Computed values

| formula | symmetry | case | method | WF [eV] | expt. |
|---|---|---|---|---|---|
| Mo3S4 | R-3 | (3-1-21) surface | r²SCAN | 5.4 | - |
| tetragonal MnRhGe4 (211) surface | I4/mcm | - | r²SCAN | 4.6 | - |
| tetragonal Nb5Te4 (110) surface | I4/m | - | r²SCAN | 3.9 | - |
| orthorhombic Rh2HfSi (131) surface | Cmcm | - | r²SCAN | 4.2 | - |
| Pb3SiO8 | P3221 | (0001) surface | r²SCAN | 6.9 | - |
| monoclinic Pd6Ag3Ge (113) surface | P21/m | - | r²SCAN | 4.8 | - |
| NiSi2 | Fm-3m | (111) surface, no spin | PBEsol | 4.6 | NiSi2 (Fm-3m): work function = 5.03 eV |
| tetragonal Sc5N4 (001) surface | I4/m | - | r²SCAN | 2.5 | - |